Compound	Case	Functional	Remark	Result
amorphous MoO₃ with 4.1 OH/nm² (model of the native oxide on Mo)	reaction O-H* + MoO2(acac)2 → O-MoO2(acac)* + Hacac (MoO2(acac)2 = bis(acetylacetonato)dioxomolybdenum), 1.46 nm² periodic slab model	optB88-vdW//r2SCAN+rVV10	not checked against measurements; one patch of a glass that a learned potential made	reaction energy to the adsorbed products, relative to the separated reactants -1.32 eV
SiF₂* → SiF* + F* on the Si-terminated C54-TiSi₂(111) surface	-	optB88-vdW//rev-vdW-DF2	not checked against measurements	reaction energy at infinite separation of the adsorbed species 0.50 eV
the reaction MoH* → Mo* + H* on Si-terminated Mo5Si3(110)	-	optB88-vdW//rev-vdW-DF2	this method puts whole depositions too far uphill	reaction energy at infinite separation of the adsorbed species 0.06 eV
breakdown of SiCl(CH₃)₃ already adsorbed on ruthenium (0001) into SiCl(CH₃)₂* and CH₃*	-	optB88-vdW//rev-vdW-DF2	not checked against measurements	reaction energy at infinite separation of the adsorbed species -0.87 eV
the reaction SiHCl* → SiCl* + H* on Si-terminated NbSi2(10-12)	-	optB88-vdW//rev-vdW-DF2	not checked against measurements	reaction energy at infinite separation of the adsorbed species -0.42 eV
adsorbate-free Si(001)-(2×1) strained biaxially by −3.0% in the surface plane	reaction Sn (second layer) + Si (top layer) → Sn (top layer) + Si (second layer) (direct exchange between the top two layers; the two bonded atoms swap places directly, with no adatom or vacancy to help), 2.22 nm² simulation cell	RPBE//r2SCAN+rVV10	not checked against measurements	reaction energy ΔE -0.89 eV
a-TiO₂ with a surface OH coverage of 4.1 per nm²	reaction SiMe3(NMe2) → SiMe3* + NMe2* (SiMe3(NMe2) = (dimethylamino)trimethylsilane), 1.46 nm² periodic slab model	HSE06-D3(BJ)//r2SCAN+rVV10	not checked against measurements; one patch of a glass that a learned potential made	reaction energy with the products still adsorbed and the surface annealed, referenced to the separated reactants -1.46 eV
a-Al₂O₃ with a surface OH coverage of 7.2 per nm²	reaction OH* + Hacac → acac* + H2O (Hacac = acetylacetone (enol)), 1.11 nm² periodic slab model	optB88-vdW//r2SCAN+rVV10	not checked against measurements; one patch of a glass that a learned potential made; the slab has a lower form	annealed-surface reaction energy, separated reactants to separated products -0.50 eV
W(110) + 3.5 F nm⁻² (terrace)	etch step *WF2 + *F → WF3(g) (the W is an adatom, and takes F from the terrace), in-plane supercell area: 1.13 nm2	r2SCAN+rVV10	not checked against measurements; the open-shell product is less sure	energy of reaction with the products at infinite separation 5.74 eV; energy change on desorption of the gaseous product 4.72 eV; energy cost of releasing the gaseous product from its lowest adsorbed form found 5.60 eV
AlH(CH₃)F* → AlHF* + CH₃* on Al/Ir-terminated IrAl(110)	-	RPBE//rev-vdW-DF2	this method puts whole depositions too far uphill; a bond is so stretched that an adsorbate may be little more than its pieces	reaction energy at infinite separation of the adsorbed species 0.28 eV
breakdown of CHCO already adsorbed on molybdenum (111) into CH* and CO*	-	optB88-vdW//rev-vdW-DF2	not checked against measurements	reaction energy at infinite separation of the adsorbed species 0.22 eV
reaction Ti(CH3CH(CH3)O)4* → Ti(CH3CH(CH3)O)3(CH3C(CH3)O)* + H* on N/Ti-terminated TiN(100)	-	RPBE//rev-vdW-DF2	this method puts whole depositions too far uphill	reaction energy at infinite separation of the adsorbed species 1.51 eV
the reaction H2O* → OH* + H* on Ir(111)	-	rev-vdW-DF2	not checked against measurements	reaction energy at infinite separation of the adsorbed species 0.23 eV
splitting of adsorbed SiIN(CH₃)₂ into adsorbed SiN(CH₃)₂ and one iodine adatom on the silicon-terminated (210) face of TiSi (axis lengths b < c < a)	-	rev-vdW-DF2	not checked against measurements	reaction energy at infinite separation of the adsorbed species 0.02 eV
*CH₃CH(CH₃)NCCH → *CH₃C(CH₃)NCCH + *H on the Co/Si-terminated CoSi(100) facet	-	RPBE//rev-vdW-DF2	not checked against measurements	reaction energy at infinite separation of the adsorbed species 0.61 eV
the reaction Al(N(CH3)2)2F* → Al(N(CH3)2)2* + F* on Al/Co-terminated CoAl(110)	-	r2SCAN+rVV10//rev-vdW-DF2	this method puts whole depositions too far uphill; the slab's lower magnetic state isn't used	reaction energy at infinite separation of the adsorbed species 0.83 eV
Si(100)-(2×1), with one F on each dimer atom	etch step H(g) → H (on its neighbour Si), with the surface's Si-Si parted (the first reaction of H• near the Si-Si back bond of (*Si)2(*SiF)SiF), 1.18 nm² cell	HSE06-D3(BJ)//r2SCAN+rVV10 with a CCSD(T) cluster correction	not checked against measurements	reaction energy with the separated reactants as the zero of energy -0.87 eV
*CH₃NH → *CH₂NH + *H on the Hf/N-terminated HfN(100) facet	-	optB88-vdW//rev-vdW-DF2	not checked against measurements; the program warned about an electronic state	reaction energy at infinite separation of the adsorbed species 0.05 eV
HCN* dissociation to CN* + H* on Si-terminated RhSi(011), a MnP-type structure indexed with b < a < c	-	r2SCAN+rVV10//rev-vdW-DF2	not checked against measurements	reaction energy at infinite separation of the adsorbed species 0.00 eV
loss of one H atom from adsorbed CH₂C(C)CH₂ to the surface, forming CH₂C(C)CH* and H*, on Si-terminated MoSi₂(112) in the tetragonal phase	-	rev-vdW-DF2	not checked against measurements; the surface itself rearranges	reaction energy at infinite separation of the adsorbed species -0.22 eV
the reaction CH2OH* → CH2* + OH* on Ni/Si-terminated NiSi(111)	-	r2SCAN+rVV10//rev-vdW-DF2	not checked against measurements	reaction energy at infinite separation of the adsorbed species -1.84 eV
bare Cu(111)	reaction MoO2Cl2 → MoO2Cl* + Cl* at a full inhibitor layer of acetylacetone (enol) (bound by Hacac → C5H7O2* + ½ H2; 2.7 per nm²), 1.48 nm² cell	r2SCAN+rVV10	not checked against measurements; the inhibitors move aside, over an unknown barrier	reaction energy to the adsorbed products, relative to the separated reactants -2.05 eV
the reaction CCHCHC* → 2 CHC* on Ni(111)	-	RPBE//rev-vdW-DF2	not checked against measurements	reaction energy at infinite separation of the adsorbed species 0.37 eV
dissociation of SiCl₂N(C(CH₃)(NCH(CH₃)₂))(CH(CH₃)₂)* into iPr-amd* and SiCl₂* on Si-terminated CoSi₂(111)	iPr-amd: N,N'-diisopropylacetamidinate	r2SCAN+rVV10//rev-vdW-DF2	not checked against measurements	reaction energy at infinite separation of the adsorbed species -0.15 eV